When Si(CH3)2(N(CH3)2) on Mo(110) is calculated with rev-vdW-DF2, the shortest bond from adsorbate N to surface Mo is 2.29 Å, the shortest bond from adsorbate Si to surface Mo is 2.58 Å, the shortest bond from adsorbate C to surface Mo is 2.69 Å, the longest C-N bond length within the adsorbate is 1.48 Å, the N-Si bond length within the adsorbate is 1.86 Å and the longest Si-C bond length within the adsorbate is 1.92 Å.